Computed values

crystal  space group  functional  remark  density of electronic states g(E) within roughly 0.2 eV on either side of the Fermi level [states/eV per atom]
Mg3Y3Cu2Ga  P-62m  HISS  doubtful  0.498